First-principles data

compound  space group  functional  remark  energy of mixing from Pt and Ag in the Fm-3m structure [meV/atom]
AgPt  P4/mmm  DFT-r2SCAN  doubtful: the cell and its end members may not have kept one structure  21.34